Task: estimate the DFT-PBEsol result for a vanadium substitutional on Si in CaF2-type nickel disilicide (3.85% V).
Answer: density of states within about 0.4 eV of the Fermi level 0.351 states/eV per atom, spin polarisation near the Fermi level 7.96 %, net spin moment of the cell 1.382 μB and largest spin moment on one atom 0.930 μB

Q: What does HSE12s give for a Mg substitutional on Pt (MgPt) in 1T-platinum(IV) selenide (16.7% Mg)?
A: The density of states within about 0.4 eV of the Fermi level is 0.246 states/eV per atom.

Q: What does LAK give for a C substitutional on B (CB) in hR24-tungsten triboride (1 in 24)?
A: The density of states within about 0.4 eV of the Fermi level is 0.117 states/eV per atom.

Task: estimate the DFT-r2SCAN result for Pb substituting for Sn (5-fold site) in Ba2Pd4Sn3Bi (C222) (1 in 9).
Answer: density of states within about 0.4 eV of the Fermi level 0.486 states/eV per atom

Q: What does vdW-DF2 give for tetragonal Cu1 Nb1 Rh2 (P4/mmm, No. 123)?
A: The density of states within about 0.4 eV of the Fermi level is 0.365 states/eV per atom.

Q: What does r²SCAN+rVV10 give for Sn substituting for Mg (13-fold site) in Mg2Ga (P-62m) (1 in 18) (remark: doubtful)?
A: The density of states within about 0.4 eV of the Fermi level is 0.307 states/eV per atom.

Task: estimate the rMS-RPBEl result for orthorhombic Cu1 Ir2 Si3 Sr2 (Amm2, No. 38).
Answer: density of states within about 0.4 eV of the Fermi level 0.401 states/eV per atom

Task: estimate the DFT-HSE06 result for a Cu substitutional on Zn (CuZn) in tetragonal Nb6 W1 Zn1 (I4/mmm, No. 139) (1 in 4).
Answer: density of states within about 0.4 eV of the Fermi level 0.832 states/eV per atom

Task: estimate the DFT-PBEsol result for a Ni substitutional on Cr (NiCr) (site 2 of 2) in orthorhombic C4 Cr2 Mo1 W1 (Pmm2, No. 25) (1 in 8).
Answer: density of states within about 0.4 eV of the Fermi level 0.359 states/eV per atom

Task: estimate the DFT (LDA) result for a neutral native Hf interstitial (Hf_i) in trigonal Ba3 Hf2 O9 V1 (P-3m1, No. 164) (30-atom cell) (remark: doubtful).
Answer: density of states within about 0.4 eV of the Fermi level 0.217 states/eV per atom

Q: What does DFT-HSE06 give for a neutral vacant Pt site (VPt) (site 4 of 4) in triclinic Cu1 Pt8 Y3 (P1, No. 1) (36-atom cell)?
A: The density of states within about 0.4 eV of the Fermi level is 0.454 states/eV per atom.

Q: What does optB86b-vdW give for a Sn substitutional on W (SnW) in hexagonal Al5 W1 (P6322, No. 182) (1 in 8)?
A: The density of states within about 0.4 eV of the Fermi level is 0.310 states/eV per atom.

Q: What does DFT (LDA) give for Rh4Pd (Immm)?
A: The density of states within about 0.4 eV of the Fermi level is 1.511 states/eV per atom.

Q: What does BEEF-vdW give for hexagonal dinickel germanide (P63/mmc, No. 194)?
A: The density of states within about 0.4 eV of the Fermi level is 0.609 states/eV per atom.

Task: estimate the DFT-r2SCAN result for a neutral vacant Sn site (VSn) in tetragonal Ag1 Pd9 Sn2 (P4/mmm, No. 123) (24-atom cell).
Answer: density of states within about 0.4 eV of the Fermi level 0.845 states/eV per atom

Q: What does DFT-r2SCAN give for PtZn4Ag4 (Cm) (remark: doubtful: the cells may differ in a second way, such as a distortion that only some of them made, so their differences needn't come from the stated change)?
A: The density of states within about 0.4 eV of the Fermi level is 0.266 states/eV per atom.